DFT results

Within HSE, LaYMg₅Cd (P4/mmm) is found to have a density of states N(E) averaged over approximately EF ± 0.4 eV of 0.389 states/eV per atom, a G_VRH of 26.85 GPa, a Hill Young's modulus EH of 66.31 GPa, a second-order elastic constant C11 of 84.90 GPa, a second-order elastic constant C12 of 7.50 GPa and a second-order elastic constant C13 of 32.33 GPa.
Within rev-vdW-DF2, a (001)-oriented slab of WMoIrAg (approximately 10 Å thick, indexed in the ordered unit cell, with Ta on the outermost Mo sites) is found to have a density of states N(E) averaged over approximately EF ± 0.2 eV of 0.666 states/eV per atom.